First-principles data

| formula | symmetry | method | volume [A^3/atom] |
|---|---|---|---|
| Fe₂Co₅Pt₃ | P3m1, #156 | PBEsol | 12.3 |